DFT results

Compound, System, Theory, Remark, Result
"amorphous multicomponent oxide with In, Ga and Zn cations in a mole ratio of 10:1:1", "O atom (bonded to 4 In; 3.55 Å from the defect) at an O vacancy holding two H (charge 0; as two H on metals; the missing O was bonded to 2 In and 1 Ga; nearest metals In at 1.8 Å, In at 2.1 Å, Ga at 2.9 Å, In at 3.2 Å and In at 3.5 Å)", LAK on r2SCAN geometries, "such values missed their lab check; a learned potential made the glass; the sign means little, as η is near 1", quadrupole coupling C_Q of ¹⁷O 1.16 MHz
amorphous In-Ga-Zn oxide (In:Ga:Zn = 2:3:1), "O atom (bonded to 2 In and 2 Ga; 3.49 Å from the defect) at an O vacancy holding one H (charge +1; as H on metal; the missing O was bonded to 1 In, 1 Ga and 2 Zn; nearest metals Zn at 1.9 Å, Zn at 2.0 Å, Ga at 2.1 Å, In at 2.4 Å and In at 3.3 Å)", r²SCAN, such values missed their lab check; a learned potential made the glass, quadrupole coupling C_Q of ¹⁷O 3.00 MHz; field-gradient asymmetry η 0.65
amorphous In-Zn oxide (In:Zn = 1:3), "O atom (bonded to 4 Zn; 2.54 Å from the defect) at an O vacancy with one H 3.7 Å away (charge -1; as H on metal; the missing O was bonded to 4 Zn; the metals nearest to the vacant site are Zn at 1.3 Å, Zn at 1.7 Å, Zn at 1.7 Å, Zn at 2.8 Å and In at 3.3 Å)", HSE06 on r2SCAN geometries, "such values missed their lab check; a learned potential made the glass; it may ionize in a larger cell; metals trap two of the electrons, and in HSE06 such forms are almost never as stable as charge +1; includes a lasting rearrangement of the glass", quadrupole coupling C_Q of ¹⁷O -1.73 MHz
amorphous In2O3, "O atom (neighbours In at 2.13 Å (which has 6 O), In at 2.17 Å (6 O), In at 2.21 Å (5 O), In at 2.31 Å (6 O); 2.37 Å from the defect) at an O vacancy holding one H (charge +1; as H on metal; the missing O was bonded to 4 In; nearest metals In at 2.0 Å, In at 2.4 Å, In at 2.5 Å, In at 2.6 Å and In at 3.4 Å)", r²SCAN, such values missed their lab check; a learned potential made the glass, quadrupole coupling C_Q of ¹⁷O 1.10 MHz; field-gradient asymmetry η 0.24
"amorphous multicomponent oxide with In, Ga and Zn cations in a mole ratio of 5:1:3", "O atom (bonded to 2 In and 2 Zn; 2.55 Å from the defect) (the higher in coupling of 2 such) at an O vacancy with one H 3.0 Å away (charge -1; as H on metal; the missing O was bonded to 1 Ga and 2 Zn; the metals nearest to the vacant site are Ga at 1.6 Å, Zn at 1.7 Å, Zn at 2.0 Å, Zn at 3.0 Å and Zn at 3.2 Å)", LAK on r2SCAN geometries, "such values missed their lab check; a learned potential made the glass; it may ionize in a larger cell; metals trap two of the electrons, and in HSE06 such forms are almost never as stable as charge +1", quadrupole coupling C_Q of ¹⁷O 2.43 MHz
amorphous oxide of Ga and Zn in the atomic ratio 1:5, "O atom (bonded to 1 Ga and 3 Zn; to 3 Zn without the defect; 3.88 Å from the defect) at interstitial H (charge -1; as a hydroxyl; nearest metals Zn at 2.3 Å, Zn at 2.4 Å, Zn at 2.5 Å, Ga at 2.5 Å and Zn at 2.7 Å)", LAK on r2SCAN geometries, "such values missed their lab check; a learned potential made the glass; metals trap two of the electrons, and in HSE06 such forms are almost never as stable as charge +1; includes a lasting rearrangement of the glass", quadrupole coupling C_Q of ¹⁷O -1.91 MHz
"amorphous multicomponent oxide with In, Ga and Zn cations in a mole ratio of 3:2:1", "O atom (of a hydroxyl; neighbours Ga at 2.02 Å (which has 5 O), In at 2.17 Å (6 O), In at 2.21 Å (6 O); H at 0.994 Å; 0.99 Å from the defect) at interstitial H (charge +1; as a hydroxyl; nearest metals Ga at 2.4 Å, Ga at 2.6 Å, Ga at 2.6 Å, In at 2.6 Å and In at 2.9 Å)", LAK on r2SCAN geometries, such values missed their lab check; a learned potential made the glass, quadrupole coupling C_Q of ¹⁷O -4.88 MHz; field-gradient asymmetry η 0.53
amorphous oxide of Ga and Zn in the atomic ratio 2:1, "O atom (bonded to 1 Ga and 2 Zn; to 2 Ga and 2 Zn without the defect; 2.45 Å from the defect) at an O vacancy (charge 0; the missing O was bonded to 2 Ga and 2 Zn; nearest metals Zn at 1.6 Å, Zn at 1.6 Å, Ga at 1.9 Å, Ga at 2.5 Å and Ga at 3.5 Å)", HSE06 on r2SCAN geometries, such values missed their lab check; a learned potential made the glass, quadrupole coupling C_Q of ¹⁷O 3.20 MHz